Calculated properties

| Crystal | Case | Functional | Remark | Transition-state energy (relative to the separated reactants) [eV] | Activation barrier (from the adsorbed state) [eV] |
|---|---|---|---|---|---|
| amorphous SiO$_{2}$ surface bearing 4.1 OH groups per nm² | reaction [CHO2]* + Ru(EtCp)2 → EtCp* + [CHO2]Ru(EtCp) (Ru(EtCp)2 = bis(ethylcyclopentadienyl)ruthenium) at a full inhibitor layer of HCOOH (bound by HCOOH + OH* → CHO2* + H2O; 4.1 per nm²), 1.45 nm² periodic slab model | ωB97M-V//r²SCAN+rVV10 | not checked against measurements; from a constrained structure, not a true saddle; one patch of a glass that a learned potential made; the slab has a lower form | 2.74 | 3.69 |